* PdTiF8 [C2]: r2SCAN, for its lowest face specific surface energy 0.34 J/m², E_vac − E_VBM for this surface 9.27 eV
* η-TiNi3: r2SCAN, for its lowest face specific surface energy 2.43 J/m², WF 4.98 eV
* rock-salt NaCl [Fm-3m]: r2SCAN, for its lowest face specific surface energy 0.20 J/m², E_vac − E_VBM for this surface 7.01 eV